Simulation summary

## ordered Sr<sub>0.75</sub>Ca<sub>0.25</sub>O (Pm-3m, cubic)
rigid-ion Morse (force field) results
ΔE<sub>mix</sub> vs. Fm-3m SrO and Fm-3m CaO: 39.70 meV atom⁻¹

## SrCaO2 (P4/mmm)
rigid-ion Morse (force field) results
ΔE<sub>mix</sub> vs. Fm-3m SrO and Fm-3m CaO: 56.44 meV atom⁻¹